Task: estimate the PW91 result for Cd2HgTe5Zn2 in #8.
Answer: effective mass of electrons 0.04 mₑ